Simulation summary

Within DFT-r2SCAN, the 121Sb Mössbauer spectrum of Ca2TiPd3Sb4 [P-4m2] is found to have a mean isomer shift against InSb of 0.48 mm/s.
Within r2SCAN+rVV10, the 121Sb Mössbauer spectrum of SbPS4 [P-1] is found to have a mean isomer shift against InSb of -6.42 mm/s.
Within r2SCAN+rVV10, the 121Sb Mössbauer spectrum of CaSb6S8I4 [P-1] is found to have a mean isomer shift against InSb of -5.77 mm/s.
Within r2SCAN+rVV10, the Mössbauer hyperfine parameters of 121Sb in Sb2ScY [#59] is found to have a mean isomer shift against InSb of 1.36 mm/s.
The 121Sb Mössbauer spectrum of Zr2Ir2BiSb [Pm] was studied in DFT-r2SCAN, where its mean isomer shift against InSb equals 2.63 mm/s.
Within r2SCAN+rVV10, the Mössbauer hyperfine parameters of 121Sb in S2Sb3Te2 [#12] is found to have a mean isomer shift against InSb of -6.36 mm/s.
Within DFT-r2SCAN, the Mössbauer hyperfine parameters of 121Sb in Bi3O7Sb [#2] is found to have a mean isomer shift against InSb of 8.00 mm/s.
The 121Sb Mössbauer spectrum of La4Ag3Sb8 [I-42m] was studied in r2SCAN+rVV10, where its mean isomer shift against InSb equals -0.27 mm/s.